Q: What does PBEsol on HSE06 bands with spin–orbit coupling give for Al2NP (Pmc21) (-3% uniaxial strain along [010])?
A: The directionally averaged electron mobility at 300 K is 801.8 cm2/V·s, the electron mobility parallel to the applied stress at 300 K is 724.3 cm2/V·s, the mean electron mobility transverse to the applied stress at 300 K is 840.6 cm2/V·s, the orientation-averaged mobility of holes at 300 K is 105.8 cm2/V·s, the μh along the stress axis at 300 K is 10.18 cm2/V·s and the mean transverse hole mobility μh (⊥ loading axis, T = 300 K) is 153.5 cm2/V·s.

Q: What does PBEsol on HSE06 bands with spin–orbit coupling give for CdAlAsSe (R3m) (-3% biaxial strain in the (0001) plane)?
A: The directionally averaged electron mobility at 300 K is 1110 cm2/V·s, the average in-plane electron mobility at 300 K (strain plane) is 971.9 cm2/V·s, the electron drift mobility at 300 K, perpendicular to the strain plane is 1385 cm2/V·s, the orientation-averaged mobility of holes at 300 K is 176.3 cm2/V·s, the mean μp within the strained plane at T = 300 K is 227.0 cm2/V·s and the component of the hole mobility tensor normal to the strained plane at 300 K is 74.98 cm2/V·s.